Computed values

Task: estimate the GGA-PBEsol result for Sc3Ni2Zn (P4/mmm).
Answer: a-axis lattice constant 3.173 Å, lattice constant c 9.602 Å, D_calc 5.457 g cm⁻³, mean nearest-neighbour distance 2.730 Å and average distance from Ni to its 8 nearest neighbors 2.714 Å

Task: estimate the r²SCAN result for TaNbCuAl3 intermetallic (R3m) (ε_[1-100] = -2%, uniaxial).
Answer: V/N 14.8 A^3/atom

Q: What does HSE give for GaAl3P3Sb (Cm) (uniaxial [010] strain of -3%, laterally clamped)?
A: The mean nearest-neighbour distance is 2.385 Å, the shortest Al–neighbor distance in the first coordination shell is 2.345 Å and the longest Al–X distance (X = first-shell neighbor) is 2.580 Å.

Task: estimate the GGA-PBEsol result for YInCu2O4 (yttrium indium copper oxide) (P-6m2) (superlattice with 2/2 periodicity).
Answer: D_calc 5.681 g cm⁻³, mean nearest-neighbour distance 1.917 Å, a-axis lattice constant 3.421 Å, lattice constant c 22.78 Å, average distance from Y to its 6 nearest neighbors 2.242 Å and average distance from In to its 6 nearest neighbors 2.216 Å

Task: estimate the HSE result for MgCd3Hg2S6 (magnesium cadmium mercury sulfide) (P3m1) (remark: without LO-TO splitting).
Answer: highest-frequency Γ mode without LO–TO splitting 366 cm-1

Q: What does r²SCAN give for Na2TaSBr5 (I4mm)?
A: The V/N is 31.8 A^3/atom.

Q: What does PET-MAD-S 1.6 (machine-learned potential) give for Ca2FeCo3Si2P2 (C2) (under biaxial strain of +1.2% in the (001) plane)?
A: The lowest zone-centre optic mode frequency (negative when imaginary) is 160.5 cm-1.

Task: estimate the r2SCAN+D3(BJ) result for chalcopyrite zinc silicon nitride (remark: doubtful: it includes the strain energy of another functional's geometry).
Answer: ΔEf -1.00 eV per atom

Q: What does r2SCAN+D4 give for Ga4AlAs5 (gallium aluminum arsenide) (I-4) (remark: doubtful: it includes the strain energy of another functional's geometry)?
A: The ΔEf is -0.48 eV per atom.

Q: What does N12 give for MgZn5SSe5 (Cm)?
A: The calculated band-gap energy is 1.29 eV.

Task: estimate the r2SCAN-L result for ScHf3Zr2 intermetallic (P-62m).
Answer: calculated band-gap energy 0.00 eV

Q: What does r²SCAN give for Sn3Te (P4/mmm)?
A: The ΔEf is -0.03 eV per atom.

Q: What does rVV10 give for TaHf2Mo3Al2 intermetallic (C2) (remark: doubtful: it includes the strain energy of another functional's geometry)?
A: The ΔEf is -0.13 eV per atom.

Q: What does GGA-PBEsol give for InBi2AsTa4O16 (P1)?
A: The V/N is 12.8 A^3/atom.

Q: What does PET-OMAD-S (machine-learned potential) give for MgO (P42/mnm)?
A: The compression modulus is 108 GPa.
In the lab, MgO (Fm-3m) shows a bulk modulus of 160.3 GPa (isothermal).

Q: What does LDA give for RuCuAl6 intermetallic (Cmmm)?
A: The density of states within about 0.2 eV of the Fermi energy is 0.393 states/eV per atom.